Simulation summary

Calculations on CoAgCu₂ in P6̄m2 with PBEsol yield a formation energy of 0.22 eV per atom. With HSEsol, we obtain for a sheet of SnBiSbTe₄ in R3m (2 monolayers) a theoretical band gap of 0.65 eV. With PBE+D3(BJ), we obtain for neutral Vac_Br in NaBiAsBr in R3m (28 atoms per supercell) (remark: doubtful) a net spin moment of the cell of 0.349 μB and a largest spin moment on one atom of 0.022 μB. With PET-OMAD-S (machine-learned potential), we obtain for Se_As (site 2 of 2) in Ga₅As₄Bi in Cm (site fraction 1/12) a substitution energy of -0.16 eV.